Simulation summary

At the SOGGA level, MoNb₃ [P4/mmm, #123] shows a DOS within ~0.4 eV of EF of 1.087 states/eV per atom.

At the HISS level, Al substituting for Mg (next to 3 In, 3 Ir, 4 Mg and 1 Ni) in Mg4IrNiIn2 [P-6m2] (25% Al) shows a DOS within ~0.4 eV of EF of 0.290 states/eV per atom.

According to rVV10, ReW₃S₂Se₆ [Pm, #6] (remark: doubtful: the cell's symmetry or starting geometry may have kept it from a lower structure) has a DOS within ~0.4 eV of EF of 0.212 states/eV per atom.

At the r2SCAN-L level, InPt₃ [C2/m, #12] shows a DOS within ~0.4 eV of EF of 0.606 states/eV per atom.